First-principles data

According to r²SCAN+rVV10, Zn₂PCl (space group P3m1) has a ρ_calc of 3.73 g cm⁻³, a decomposition energy ΔE_d (compound minus competing phases) of 120 meV/atom, a cohesive energy (E_coh) of 2.63 eV per atom and a N(E_F) of 0.04 per eV per atom.

According to vdW-DF-cx, InBr₃ (space group C2/m) has a ρ_calc of 4.69 g cm⁻³ and a decomposition energy ΔE_d (compound minus competing phases) of -169 meV/atom. Measurements on it find a density of 4.75 g/cm³.

At the HSE06, on the structure from r²SCAN, of the electrons alone, at long wavelengths level, Pb3(BO3)2 (space group R-3c) shows a n (HSE06) of 2.124 and a birefringence Δn calculated with HSE06 of 0.241.

At the DFT-PBEsol level, CsRbS (space group P4/nmm) shows a magnetic moment per atom of 0.00 μB/atom.

According to r²SCAN+rVV10, LaTeCl (space group Pnma) has a ρ_calc of 5.92 g cm⁻³ and a cohesive energy (E_coh) of 5.05 eV per atom.

According to DFT (r2SCAN), double perovskite Cs₂NaScCl₆ has a r2SCAN electronic dielectric constant of 2.85.

At the DFT (r2SCAN) level, A15 Ti₃Ir shows an E_form of -0.62 eV per atom.

According to PBEsol, quasi-harmonic to first order, fluorite-type NbH₂ has a mean linear thermal expansivity at 300 K calculated with the PBEsol functional of 4.9 ppm/°C, a mean linear CTE (300–1000 K, PBEsol) of 8.7 ppm/°C and an average Grüneisen parameter at 300 K (PBEsol) of 1.26.

At the r²SCAN+rVV10 level, Zr₃Te₂ (space group I4/mmm) shows an average C_abs/V of a small sphere in water (λ = 700–1350 nm) of 6.2 μm² per μm³ and an average C_abs/V of a small sphere in water (λ = 400–700 nm) of 10.3 μm² per μm³.

At the DFT-PBE level, L21 Ni₂MnIn shows a magnetic moment per atom of 1.07 μB/atom. As measured, it has a saturation moment per atom of 1.11 μB (L21, spontaneous magnetisation at 4.2 or 5 K).

According to r²SCAN+rVV10, LiVO3 (space group R3c) has a magnetic moment per atom of 0.00 μB/atom.

At the DFT (r2SCAN) level, ZnPtS₂ (space group P4₂/mmc) shows a ρ_calc of 7.02 g cm⁻³, a decomposition energy ΔE_d (compound minus competing phases) of 97 meV/atom and a cohesive energy (E_coh) of 3.93 eV per atom.